DFT results

| compound | space group | system | functional | remark | result |
|---|---|---|---|---|---|
| Zr2InTe4 | P2/m | - | WC | - | DOS within ~0.2 eV of EF 0.461 states/eV per atom |
| CeGa | Cmcm | (001) biaxial strain, ε = -1% | rMS-RPBEl | - | DOS within ~0.2 eV of EF 1.936 states/eV per atom; ⟨vF⟩ 0.998 10⁵ m/s; degree of spin polarisation around EF 75.05 %; largest local magnetic moment (spin contribution) 0.792 μB |
| ZrTeS2 | Pm | - | r²SCAN+D3(BJ) | - | DOS within ~0.2 eV of EF 0.038 states/eV per atom |
| MgHf4N5 | Immm | - | HISS | - | DOS within ~0.2 eV of EF 0.168 states/eV per atom |
| Sn3SSe2Te3 | P3m1 | - | r²SCAN+rVV10 | - | DOS within ~0.2 eV of EF 0.199 states/eV per atom |
| Ca2AgGe2 | C2/m | - | BEEF-vdW | - | DOS within ~0.2 eV of EF 0.330 states/eV per atom |
| In2Se | C2/m | at the lattice parameters of In2Te | r²SCAN-L | doubtful | DOS within ~0.2 eV of EF 0.205 states/eV per atom |
| TiNi2Zn | P4/mmm | - | HSE06 | - | DOS within ~0.2 eV of EF 0.528 states/eV per atom; ⟨vF⟩ 4.729 10⁵ m/s; polycrystalline shear modulus in the Voigt-Reuss-Hill approximation 47.10 GPa; modulus of elasticity (Hill average) 128.2 GPa; elastic stiffness coefficient c11 195.5 GPa; elastic stiffness coefficient c12 148.4 GPa |
| Ga3PAs2 | P-3m1 | - | PBEsol+D3 | - | DOS within ~0.2 eV of EF 0.450 states/eV per atom |
| Sr2AgTl | P21/m | - | PBEsol | - | DOS within ~0.2 eV of EF 0.866 states/eV per atom; polycrystalline shear modulus in the Voigt-Reuss-Hill approximation 5.61 GPa; modulus of elasticity (Hill average) 15.63 GPa; Hill-averaged Poisson ratio 0.393; longitudinal sound velocity vl (polycrystalline) 2.272 km/s; transverse sound velocity vt of the polycrystalline aggregate 0.954 km/s |
| Ti4GaSn | P-6m2 | ε_biax = +1% in the (0001) plane, all other strains zero | PBEsol | - | DOS within ~0.2 eV of EF 1.046 states/eV per atom; strain energy Es 2.331 meV/atom; mean in-plane stress σ∥ (positive = tensile) 3.215 GPa |
| W2HfS2Se4 | P3m1 | - | r2SCAN | - | DOS within ~0.2 eV of EF 0.094 states/eV per atom |
| RuCu3Co5 | I-4m2 | - | PBEsol | - | DOS within ~0.2 eV of EF 1.008 states/eV per atom; degree of spin polarisation around EF -27.40 %; largest local magnetic moment (spin contribution) 1.762 μB |
| W3Ta2NbAl2 | Pm | - | AM05 | - | DOS within ~0.2 eV of EF 0.917 states/eV per atom |
| VMo8 | I4/mmm | - | LDA | - | DOS within ~0.2 eV of EF 0.552 states/eV per atom |
| ThCr2Si2-type BaPd2As2 | - | at a pressure of 4.5 GPa | LDA | - | DOS within ~0.2 eV of EF 0.407 states/eV per atom |
| MnCu2B4 | Immm | - | HSE06 | - | DOS within ~0.2 eV of EF 0.153 states/eV per atom; degree of spin polarisation around EF 24.19 %; largest local magnetic moment (spin contribution) 3.130 μB |
| Y2Mn2Ga2B | C2/m | (100) biaxial strain, ε = -0.5% | HSE06 | - | DOS within ~0.2 eV of EF 0.349 states/eV per atom; strain energy Es 0.501 meV/atom; mean in-plane stress σ∥ (positive = tensile) -1.018 GPa |
| IrCu2Al4 | Cmmm | - | LDA | - | DOS within ~0.2 eV of EF 0.241 states/eV per atom |
| LaPtPdIn2 | P4/nmm | - | TASK | doubtful | DOS within ~0.2 eV of EF 0.587 states/eV per atom |
| Fe4PtNi | P6/mmm | (0001) biaxial strain, ε = -2% | LDA | - | DOS within ~0.2 eV of EF 1.336 states/eV per atom; degree of spin polarisation around EF 30.12 %; largest local magnetic moment (spin contribution) 1.601 μB |
| Ni4In5 | I4/mmm | - | r2SCAN | - | DOS within ~0.2 eV of EF 0.534 states/eV per atom |
| Tm3PbC | Pm-3m | - | PBEsol+SOC | - | DOS within ~0.2 eV of EF 4.798 states/eV per atom; largest local magnetic moment (spin contribution) 1.299 μB; largest absolute orbital contribution to an atom's magnetic moment 2.304 μB |
| Ru9Mo | P-6m2 | - | BLYP | - | DOS within ~0.2 eV of EF 0.861 states/eV per atom |
| PdCu | R-3m | at a pressure of 3 GPa | BLYP | - | DOS within ~0.2 eV of EF 0.497 states/eV per atom; ⟨vF⟩ 5.894 10⁵ m/s |
| PtGe3Ni2Si3 | Amm2 | at a pressure of 16 GPa | rSCAN | doubtful | DOS within ~0.2 eV of EF 0.357 states/eV per atom |
| TiMo3 | Fm-3m | - | r2SCAN | - | DOS within ~0.2 eV of EF 0.788 states/eV per atom; ⟨vF⟩ 5.738 10⁵ m/s |
| PtFe5 | C2/m | spins ferromagnetic | r2SCAN | - | DOS within ~0.2 eV of EF 0.444 states/eV per atom; degree of spin polarisation around EF -44.29 %; largest local magnetic moment (spin contribution) 3.009 μB |
| Co3NiAl4 | P3m1 | - | v2-sregTM | - | DOS within ~0.2 eV of EF 0.678 states/eV per atom; degree of spin polarisation around EF -27.65 %; largest local magnetic moment (spin contribution) 1.603 μB |
| SrP | P63/mmc | input structure: wurtzite (B4) | WC | - | DOS within ~0.2 eV of EF 1.548 states/eV per atom; ⟨vF⟩ 1.984 10⁵ m/s; total energy with respect to the C2/m structure 440.3 meV/atom |
| MoPt3 | I4/mmm | - | PBEsol | - | DOS within ~0.2 eV of EF 0.780 states/eV per atom; ⟨vF⟩ 4.208 10⁵ m/s |
| gamma′-AlCo3 | - | - | LDA | - | DOS within ~0.2 eV of EF 1.785 states/eV per atom; ⟨vF⟩ 1.564 10⁵ m/s; degree of spin polarisation around EF -55.64 %; largest local magnetic moment (spin contribution) 1.154 μB; magneto-crystalline anisotropy energy per atom (positive values indicate an easy axis) 0.000 meV/atom; Ku 0.000 MJ/m³ |